DFT results

| formula | symmetry | theory | ρλ figure of merit along the worst transport axis [×10⁻¹⁶ Ω m²] |
|---|---|---|---|
| TiVW | Imma | r²SCAN | 10.1 |
| B1 Mg1 Si1 | R3m | r²SCAN | 16.3 |
| ZrVB4 | P6/mmm | r²SCAN | 12.0 |
| NdPtSn | P-62m | r²SCAN | 54.7 |